DFT results

monoclinic ZrO2 [P21/c], Nb on Zr's site next to interstitial H, charge +1, spin 1/2, about C1 symmetry, nucleus: Zr with 7 O at 2.05 to 2.26 Å, 3.54 Å from the atom with the most spin by PBEsol on HSE06 geometries (remark: hardly checked against measurements for such a metal; the isotropic part is numerically unsure by about 3 MHz; the isotropic part lacks core polarization) → isotropic hyperfine parameter a for zirconium-91 -5.61 MHz
HfZrO₄ [Pc, #7], W incorporated on the Hf sublattice neighboring an O vacancy defect, polar orthorhombic phase, Hf and Zr in alternate (001) planes, charge +1, spin 1/2, on the O site with 2 Hf and 2 Zr at a mean 2.19 Å, about C1 symmetry, nucleus: Zr with 6 O at 2.03 to 2.34 Å, 3.35 Å from the atom with the most spin by PBEsol on HSE06 geometries (remark: hardly checked against measurements for such a metal; the isotropic part is numerically unsure by about 3 MHz; the isotropic part lacks core polarization) → isotropic hyperfine parameter a for zirconium-91 5.73 MHz
ZrSiO₄ [I4₁/amd, #141], Al incorporated on the Si sublattice neighboring H in an interstitial position, charge +1, spin 1/2, about C1 symmetry, nucleus: Zr with 8 O at 2.06 to 2.32 Å, 2.23 Å from the atom with the most spin by HSE (remark: the isotropic part is numerically unsure by about 3 MHz; the isotropic part lacks core polarization) → isotropic hyperfine parameter a for zirconium-91 8.09 MHz